Simulation summary

| Formula | Symmetry | System | Functional | Remark | Result |
|---|---|---|---|---|---|
| sodium (Na) | Im-3m, No. 229 | -2.25% equibiaxial strain in (111), other strain components zero | rVV10 | - | basal-plane ρλ 13.11 10⁻¹⁶ Ω m²; ρλ along the c-axis 13.13 10⁻¹⁶ Ω m²; energy difference ΔE with respect to the unstrained lattice 3.728 meV per atom; mean in-plane normal stress in the tension-positive convention -0.479 GPa |
| LiNbO3-type zinc metastannate | - | - | EV93 | - | average ε∞ 4.411; mean long-wavelength refractive index 2.100 |
| Mg1 Pt1 Sc1 | Cmcm, No. 63 | -4.5% equibiaxial strain in (001), other strain components zero | r²SCAN+SOC | - | computed bandgap energy 0.00 eV |
| As2 Au2 Sr1 | I4/mmm, No. 139 | - | r2SCAN | - | E_f -0.52 eV per atom |
| Ge1 In2 Sb2 Te7 | P-3m1, No. 164 | - | r²SCAN+rVV10 | without LO-TO splitting | highest-frequency Γ mode without LO–TO splitting 176 cm⁻¹ |
| Hg2Zn3S4Se | R3m | - | PBEsol | - | cell volume per atom 22.1 Å3/atom |
| Cd2 S1 Te1 | I4_1/amd, No. 141 | - | MACE-MPA-0 (machine-learned potential) | - | highest Gamma-point phonon wavenumber of the calculated cell 227.2 cm⁻¹ |
| CoIrGe2 | Pmn21 | -1% uniaxial strain along [010] | HSE06 | doubtful: it relaxed to a cell whose proportions differ from the given one's by over 8% | computed bandgap energy 0.00 eV |